We ran PET-OMat-S (machine-learned potential) on InZnAs$_2$ [No. 10] and found that its mean atomic volume is 22.3 Å³/atom.
When Ge4SnSSe4 [R3m] (+0.75% uniaxial strain along [1-100]) is calculated with DFT (r2SCAN), the mean atomic volume is 24.2 Å³/atom.
We ran DFT (r2SCAN) on NaLiAl2O4 [R-3m] (1 + 1 superlattice) and found that its mean atomic volume is 8.7 Å³/atom.
We ran DFT (r2SCAN) on IrCu$_2$Al [No. 10] and found that its mean atomic volume is 12.8 Å³/atom.